Computed values

| formula | symmetry | case | functional | remark | result |
|---|---|---|---|---|---|
| InP (F-43m) with 6.25% of the In atoms replaced by Al (1.2×10²¹ cm⁻³) | - | periodically arranged neutral impurities, cell dimensions from r2SCAN+rVV10 for the undoped crystal, no spin-orbit interaction | TASK on r2SCAN geometries | the same calculation in HSE06 missed its lab check | calculated doping-induced band gap change between the host-like band edges 0.078 eV |
| amorphous Ga-Zn mixed oxide with a molar Ga-to-Zn ratio of 1:1 | - | Ga atom (bonded to 4 O; 2.96 Å from the defect) at an O vacancy holding one H (charge +1; as H on metal; the missing O was bonded to 1 Ga and 3 Zn; nearest metals Zn at 2.0 Å, Zn at 2.0 Å, Ga at 2.1 Å, Zn at 2.1 Å and Ga at 3.2 Å) | LAK on r2SCAN geometries | such values missed their lab check; a learned potential made the glass; the sign means little, as η is near 1 | nuclear quadrupole coupling constant C_Q of ⁷¹Ga 4.9 MHz |
| BaF2 | Fm-3m | (100) surface, fluorite-type structure, 15.5 Å slab, with a stepped cut in a cell of 4.38 × 8.76 Å, for the outermost F atom | r2SCAN meta-GGA | - | partial charge from Bader analysis -0.86 e; d_min(F-Ba) 2.496 angstrom |
| amorphous Ga-Zn mixed oxide with a molar Ga-to-Zn ratio of 2:1 | - | H atom (neighbours Ga at 1.63 Å (which has 4 O), Zn at 1.74 Å (3 O); nearest O at 2.62 and 2.67 Å) at an O vacancy holding one H (charge 0; as H on metal; the missing O was bonded to 2 Ga and 1 Zn; nearest metals Ga at 1.6 Å, Zn at 1.8 Å, Ga at 3.0 Å, Zn at 3.3 Å and Ga at 3.4 Å) | HSE06 on r2SCAN geometries | not checked against measurements; a learned potential made the glass; this form is never the stable one in HSE06 | isotropic part of the ¹H hyperfine tensor 1.4 MHz; ¹H HFCC (smallest-magnitude principal component) -0.1 MHz; principal value of A(¹H) with the second-largest magnitude 0.5 MHz; strongest principal hyperfine coupling to the hydrogen-1 nucleus 3.8 MHz |
| wurtzite beryllium monoxide | P6_3mc | beryllium-site vacancy complexed with a beryllium-site vacancy, lowest-energy configuration for each charge state | HSE06 hybrid DFT | not checked against measurements | formation energy relative to the unstrained crystal at -1.5% hydrostatic volume strain, charge -2, Fermi energy at the valence band edge 142 meV; formation energy relative to the unstrained crystal at +1.5% hydrostatic volume strain, charge -2, Fermi energy at the valence band edge -158 meV; change in defect formation energy at -2% biaxial strain in the (001) plane for charge state -2, with the Fermi level at the VBM 140 meV; change in defect formation energy at +2% biaxial strain in the (001) plane for charge state -2, with the Fermi level at the VBM -531 meV; E_form(ε = -1%) − E_form(ε = 0), uniaxial σ ∥ [100], q = -2, E_F = E_V, lowest-energy orientation 36 meV; E_form(ε = +1%) − E_form(ε = 0), uniaxial σ ∥ [100], q = -2, E_F = E_V, lowest-energy orientation -104 meV |
| SiCl4 adsorbed on Si-terminated NbSi2(10-12) precovered with 5.2 I per nm² | - | periodic surface cell of 1.53 square nanometres | r2SCAN+rVV10//rev-vdW-DF2 | the same calculation in rev-vdW-DF2 missed its lab check on clean surfaces | adsorption energy, with more negative values meaning stronger binding -0.48 eV; adsorption energy difference from the bare surface (positive if weaker) -0.07 eV |
| the aqueous cleavage of the Si-Ge bond of Si(GeH3)(SiH3)(OH)-GeH3 (a cluster model of SiGe) by water | - | 3 further explicit waters, in pure water, direct path with no adduct | r2SCAN-D4/SMD//B3LYP-D4 | this method missed its lab check; the change with temperature is unreliable; ωB97M-V's barriers for Ge and SiGe are far above those from measured etch rates | log10 of the pseudo-first-order Eyring rate constant per bond in s⁻¹ at 80 °C in pure water 0.0; log10 of the pseudo-first-order Eyring rate constant per bond in s⁻¹ at 160 °C in pure water 0.7 |
| amorphous In-Ga mixed oxide with a molar In-to-Ga ratio of 2:1 | - | O atom (neighbours Ga at 1.85 Å (which has 4 O), In at 2.19 Å (5 O), In at 2.20 Å (6 O), In at 2.39 Å (6 O); 2.52 Å from the defect) at an O vacancy (charge +2; the missing O was bonded to 3 In; nearest metals In at 1.8 Å, In at 2.1 Å, In at 2.5 Å, In at 3.3 Å and Ga at 3.3 Å) | r2SCAN with a full core hole | such values missed their lab check; a learned potential made the glass; includes a lasting rearrangement of the glass | defect-induced shift of the same atom's O K-edge onset 0.00 eV; shift in the center of gravity of the O K-edge absorption relative to the same atom without the defect -0.08 eV |
| cubic diindium trioxide | - | substitutional manganese on the indium site, In site in a shell of 6 O, mean radius 2.19 Å, charge states +1 and 0 with net moments of 3 μB and 4 μB respectively, the +1 state being metastable | HSE06 hybrid DFT | the host also self-traps holes; such energies were too low in their lab check | vertical emission energy for radiative hole capture at charge state 0 0.36 eV |
| Cl-terminated Si0.5Ge0.5(100)-(2×1) with one Cl per dimer atom | - | etch step H(g) → H (on the site's neighbour Si), with none of the surface's bonds parted (the first reaction of H• near the Si-Si back bond of (*Si)2SiCl2; once the site has reacted with 1 Cl2), near the site: one Si that starts bonded to Si at 2.33, Si at 2.35, Si at 2.35 and Ge at 2.41 Å, 1.22 nm² cell | HSE06-D3(BJ)//r2SCAN+rVV10 with a CCSD(T) cluster correction | not checked against measurements; includes the strain of a crowded layer; one random arrangement of the alloy | reactant adsorption energy (negative if bound) -0.02 eV |
| amorphous phase of In-Ga-Zn-O with 1:4:1 cation stoichiometry | - | Zn atom (bonded to 4 O; 3.71 Å from the defect) at an O vacancy holding one H (charge +1; as H on metal; the missing O was bonded to 2 Ga and 1 Zn; nearest metals Ga at 1.9 Å, Ga at 1.9 Å, Zn at 2.3 Å, Zn at 3.6 Å and Zn at 3.7 Å) | HSE06 on r2SCAN geometries | such values missed their lab check; a learned potential made the glass; the sign means little, as η is near 1 | QCC C_Q for Zn-67 -17.9 MHz |
| gaseous SiCl2(NMe2)2 | - | name: dichlorobis(dimethylamino)silane | G0W0@ωB97X-D3(BJ)//ωB97X-D3(BJ) | - | electron binding energy of occupied level 7, numbered downward from the highest with degenerate levels taken together 13.6 eV; electron binding energy of occupied level 8, numbered downward from the highest with degenerate levels taken together 14.1 eV; electron binding energy of occupied level 9, numbered downward from the highest with degenerate levels taken together 15.1 eV; electron binding energy of occupied level 10, numbered downward from the highest with degenerate levels taken together 15.3 eV; electron binding energy of occupied level 11, numbered downward from the highest with degenerate levels taken together 15.8 eV; electron binding energy of occupied level 12, numbered downward from the highest with degenerate levels taken together 16.1 eV |